rev-vdW-DF2 predicts that the reaction HBr* → Br* + H* on Si-terminated C54-TiSi2(111) precovered with 18.4 Si per nm² (periodic surface cell of 1.36 square nanometres) (remark: not checked against measurements; the surface itself rearranges; the layer rearranges into a lower form than its reference; an adsorbed state may be short-lived; the layer is metastable) has a reaction energy at infinite separation of the adsorbed species of -1.89 eV.
r²SCAN+rVV10 predicts that the reaction HfCp(NMe2)3 → Hf(NMe2)3* + C5H5* (HfCp(NMe2)3 = (cyclopentadienyl)tris(dimethylamido)hafnium) on H-terminated Ru(0001) with one H atom in every fcc hollow (1.01 nm² periodic slab model) (remark: not checked against measurements) has an E(adsorbed products) − E(separated reactants), with the surface annealed of -0.13 eV.
optB88-vdW//rev-vdW-DF2 gives the reaction AlI3* → AlI2* + I* on Al-terminated θ-CuAl2(001) (remark: this method puts whole depositions too far uphill) a reaction energy at infinite separation of the adsorbed species of -0.10 eV.
r²SCAN+rVV10//rev-vdW-DF2 gives the elementary step HCOOH* → HCOO* + H* on O-covered Mo(110) with 10.7 preadsorbed O atoms per nm² (periodic surface cell of 1.12 square nanometres) (remark: not checked against measurements; the layer rearranges into a lower form than its reference; the layer has a lower arrangement that the search missed) a reaction energy at infinite separation of the adsorbed species of -1.18 eV.
rev-vdW-DF2//r²SCAN+rVV10 gives the reaction SiMe(NMe2)3 → C7H20N3Si* + H* (by C-H scission; SiMe(NMe2)3 = tris(dimethylamino)(methyl)silane) on clean Cu(111) surface (0.88 nm² periodic slab model) (remark: not checked against measurements) an E(adsorbed products) − E(separated reactants) of -0.19 eV.
rev-vdW-DF2 predicts that the reaction TiCp(NH)Cl* → TiCpNCl* + H* on N/Ti-terminated TiN(100) (remark: this method puts whole depositions too far uphill) has a reaction energy at infinite separation of the adsorbed species of 1.00 eV.
optB88-vdW//r²SCAN+rVV10 predicts that the reaction MoOCl4 → MoOCl3* + Cl* at a full inhibitor layer of bis(dimethylamino)dimethylsilane (bound by SiMe2(NMe2)2 → SiC4H12N* + C2H6N*; 1.3 per nm²), less one molecule per cell, on clean W(110) surface (1.48 nm² periodic slab model) (remark: not checked against measurements) has an E(adsorbed products) − E(separated reactants) of -6.51 eV.
RPBE//r²SCAN+rVV10 gives the reaction O-H* + Zr(NEtMe)4 → O-Zr(NEtMe)3* + HNEtMe (first ligand exchange) on α-cristobalite SiO₂(101) with 4.9 single Si-OH groups per nm² (1.63 nm² simulation cell) (remark: not checked against measurements; other bonds change too) an E_rxn (separated products vs. separated reactants) of -1.62 eV, a reaction energy ΔE, separated reactants → adsorbed products (before desorption) of -0.89 eV and a desorption energy E_des (gaseous product) of -0.73 eV.
rev-vdW-DF2 gives CH₃CH* → CH₂CH* + H* on the Si-terminated Mo₅Si₃(110) surface (remark: not checked against measurements) a reaction energy at infinite separation of the adsorbed species of -0.09 eV.
r²SCAN on r²SCAN+rVV10 geometries gives the reaction Si-CH3 + NH3 → Si-NH2 + CH4 of one molecule with one Si-CH3 bond in hydrogenated amorphous silicon carbide (a-SiC:H, 42 at.% H, Si₄₀C₄₄H₆₀ cell) (at one 1.85 Å bond chosen for a low-lying TS, where the attacked Si has 4 C neighbors and the leaving C has 3 H and 1 Si, at 105°, 111° and 116° to the bond) (remark: the same calculation in r2SCAN+rVV10 missed its lab check on reaction energies; the glass is a bond-switching model) a net reaction energy (zero at infinitely separated molecule and glass, byproduct evolved as free gas, exothermic negative) of -0.87 eV.
rev-vdW-DF2//r²SCAN+rVV10 predicts that the etch step *ReO2 + *O → ReO3(g) (the Re is an adatom, and takes O from the terrace) on Re(0001) with 8.6 O per nm² on its terrace (1.05 nm² cell) (remark: not checked against measurements) has a ΔE_r for forming the adsorbed products, before they desorb of 0.67 eV and a ΔE_reaction (product adsorbed, most stable form found) of 0.56 eV.
r²SCAN+rVV10//rev-vdW-DF2 predicts that the surface reaction CHNH₂(a) → CHNH(a) + H(a) on the Si termination of hexagonal MoSi₂(101̄1) (remark: not checked against measurements) has a reaction energy at infinite separation of the adsorbed species of -0.66 eV.